At the r2SCAN on HSE06 geometries level, an Au substitutional adjacent to a Se substitutional in diamond cubic elemental silicon (space group Fd-3m) (charge 0, spin 1/2, about Cs symmetry, nucleus: Si with 4 Si at 2.36 to 2.37 Å, 5.9 Å from the atom with the most spin, mean of 2 alike) (remark: sensitive to the k-mesh; the isotropic part lacks core polarization) shows an isotropic ²⁹Si hyperfine coupling a of -35.5 MHz and an axial ²⁹Si hyperfine coupling b (A∥ = a + 2b) of -4.45 MHz.

According to DD-PBE0 on HSE06 geometries, B replacing Si adjacent to Cl replacing C in 4H-carborundum (space group P6_3mc) (4H polytype, charge +1, spin 1/2, on the hexagonal site of C and the quasi-cubic site of Si, about C1 symmetry, nucleus: Si with 4 C at 1.89 to 1.91 Å and 1 Si at 2.64 Å, 2.64 Å from the atom with the most spin) (remark: the isotropic part lacks core polarization) has an isotropic ²⁹Si hyperfine coupling a of -1.84 MHz and an axial ²⁹Si hyperfine coupling b (A∥ = a + 2b) of -1.50 MHz.

At the r2SCAN on HSE06 geometries level, interstitial Ir in β-Si3N4 (space group P63/m) (charge -2, spin 1/2, about C3h symmetry, nucleus: Si with 4 N at 1.72 to 1.74 Å, 6.05 Å from the atom with the most spin, mean of 6 alike) (remark: this charge is never the stable one; the isotropic part lacks core polarization) shows an isotropic ²⁹Si hyperfine coupling a of -1.25 MHz and an axial ²⁹Si hyperfine coupling b (A∥ = a + 2b) of -0.05 MHz.